Calculated properties

ωB97M-V//ωB97X-D3(BJ) run on electron-attachment-induced cleavage of vapor-phase MoOS into neutral MoO and the atomic sulfur anion (remark: not checked against measurements) finished: 0 K thermochemical threshold energy = 2.52 eV
rev-vdW-DF2//r2SCAN+rVV10 run on m-ZrO2(-111) hydroxylated with 4.5 bridging OH nm⁻², reaction HfCl4 → HfCl3* + Cl*, A = 1.33 nm² per cell (remark: r2SCAN+rVV10 missed its lab check on barriers; an unconfirmed saddle; includes a rearrangement of the surface; the saddle may be that of another motion) finished: E_TS − E_IS, with the adsorbed state as initial state (IS) = 1.26 eV
scalar-relativistic LDA run on an isolated pair of neutral Cl and Ca atoms, lowest electronic state found, head-on collision, by centre-of-mass energy (remark: not checked against measurements) finished: apsis of the collision at 1 eV = 1.711 Å, apsis of the collision at 3 eV = 1.646 Å, apsis of the collision at 10 eV = 1.489 Å, apsis of the collision at 30 eV = 1.251 Å, apsis of the collision at 100 eV = 0.952 Å, apsis of the collision at 300 eV = 0.709 Å
LDA on r2SCAN geometries run on Cu3Au (space group Pm-3m), intrinsic superlattice stacking fault (S-ISF) on (111), 1/3[-1-12] translation across the fault plane (remark: the same calculation in r2SCAN missed its lab check) finished: fault energy per unit area = 75.4 mJ/m²
transition-state theory on r2SCAN+rVV10 run on NH2/NH-terminated amorphous Si3N4 (4.3 NH2/nm², 4.3 NH/nm²), butylamine adsorbed, 10 Pa gas pressure, 1.16 nm² cell (remark: not checked against measurements; one patch of a glass that a learned potential made; the slab has a lower form) finished: log10 of the fractional coverage of physisorbed or chemisorbed intact molecules in equilibrium with the gas at 250 °C, not counting reactions = -6.6
r2SCAN+rVV10 run on polar orthorhombic Hf0.5Zr0.5O2 with Ge substituting for 18.8% of the cations, stress-free, Hf13Zr13Ge6O64 SQS supercell, one configuration (remark: the polar phase is strongly distorted) finished: cell volume normalised by the number of cation sites = 33.22 Å^3, mean anion polar displacement (fluorite reference) = 0.155 Å
harmonic transition-state theory on optB88-vdW//rev-vdW-DF2 run on (CH3)3CNH* → (CH3)3CN* + H* on the Si-terminated tetragonal MoSi2(112) surface (remark: the same calculation in rev-vdW-DF2 missed its lab check on barriers) finished: lg(k_fwd/s⁻¹) at 200 °C = -1.6, lg(k_fwd/s⁻¹) at 300 °C = 0.8, lg(k_fwd/s⁻¹) at 400 °C = 2.6, log10 k_b (s⁻¹ per site, unit coverages) at 300 °C = -1.2
HSE06 on r2SCAN+rVV10 geometries run on free-standing (100) slab of monoclinic (P21/c) HfO2 with 6 cation layers, under +1.5% biaxial strain, clean surfaces (remark: not checked against measurements) finished: surface energy per unit area (mean of both faces, relative to the equally strained crystal) = 1.77 J m⁻², ΔE vs. unstrained bulk m-phase (P21/c) = 533.5 meV per cation, energy of the bulk counterpart under the same strain above the strain-free bulk P21/c phase = 18.2 meV per cation, absolute vacuum-level difference between the two surfaces = 0.00 eV